Computed values

Crystal & Space group & Case & Theory & Remark & Result & experiment \\
\hline
KCuTe & P63/mmc & (11-24) slab & r²SCAN & - & surface energy 0.34 J/m² & - \\
Cu5Se3 & Pmmn & - & HSE06+D3 & - & density 7.05 g/cm³ & - \\
MnCo2Ir & Pmmm & - & r²SCAN & - & density 12.32 g/cm³; energy above competing phases 27 meV/atom; cohesive energy 5.16 eV/atom; states at Fermi level 0.79 per eV per atom & - \\
MgTiNi2 & Fm-3m & - & r²SCAN & - & formation energy -0.27 eV per atom & - \\
PrZrCl7 & P-1 & - & r²SCAN+rVV10 & - & density 2.93 g/cm³ & - \\
MnCo2B4 & Immm & - & r²SCAN & - & largest atomic moment 2.41 μB; magnetisation 0.00 T; size of the spin polarisation at Fermi level 0.00 %; lead of parallel spins over the best other order -82 meV per magnetic atom & - \\
SrTi2H6 & Cm & - & r²SCAN & - & calculated band gap 0.00 eV & - \\
BaFe2(PO4)2 & P1 & - & r²SCAN+U & - & net magnetic moment 0.00 μB per atom & - \\
NiHf2GeTe5 & Pm & - & r²SCAN+rVV10 & - & net magnetic moment 0.00 μB per atom & - \\
Sr2CdO2I2 & P21/c & (11-3) slab & r²SCAN+rVV10 & - & surface energy 0.53 J/m² & - \\
MnRuO3 & R-3 & - & r²SCAN+U & - & bulk modulus 157 GPa & - \\
Ti2GeO2 & C2/m & - & PBEsol & - & density 5.51 g/cm³; states at Fermi level 0.45 per eV per atom & - \\
Hf2Mo3O10 & P21/c & spin-unpolarized & r²SCAN & - & density 7.93 g/cm³; cohesive energy 6.63 eV/atom; states at Fermi level 0.101 per eV per atom & - \\
Sr2ZnSeO6 & Fm-3m & - & r²SCAN & - & volume 11.6 Å³ per atom & - \\
PtO(OH)2 & P212121 & - & r²SCAN & - & formation energy -0.70 eV per atom & - \\
BaNdAgTe3 & Cmcm & - & r²SCAN+rVV10 & 4f moments left out & net magnetic moment 0.00 μB per atom & - \\
NbGe5 & Cmcm & - & r²SCAN & - & density 6.38 g/cm³; energy above competing phases 213 meV/atom; cohesive energy 4.26 eV/atom; states at Fermi level 0.40 per eV per atom & - \\
PdC & P1 & - & r²SCAN+rVV10 & the magnetic order is undecided & net magnetic moment 0.21 μB per atom & - \\
CuIn2GeO6 & P21/c & - & r²SCAN+rVV10 & - & largest atomic moment 0.67 μB; magnetisation 0.00 T; lead of parallel spins over the best other order -7 meV per magnetic atom & - \\
Fe3N2S & Imm2 & - & r²SCAN & - & volume 12.9 Å³ per atom & - \\
corundum-type V2O3 & R-3c & - & r²SCAN & the magnetic order is undecided & largest atomic moment 1.37 μB; magnetisation 0.00 T; size of the spin polarisation at Fermi level 0.00 % & ordered moment = 1.2 μB (for V) \\
V2NiCu & P42/mmc & - & r²SCAN & - & formation energy -0.08 eV per atom & - \\
Al2RuO6 & P321 & - & r²SCAN & - & formation energy -2.17 eV per atom & - \\
SrTh2H6 & P-3m1 & - & r²SCAN & - & shear modulus 25 GPa; Young's modulus 67 GPa & - \\